| crystal | system | method | shortest Sn-Mo distance from the solute [Å] | Bader charge of the Sn solute [e] | Voronoi volume of the Sn solute [Å³] |
|---|---|---|---|---|---|
| Sn impurity in the Σ5 (001) twist GB of bcc Mo | solute at its minimum-energy site, area per solute 0.99 nm² | r2SCAN meta-GGA | 2.75 | -0.18 | 18.3 |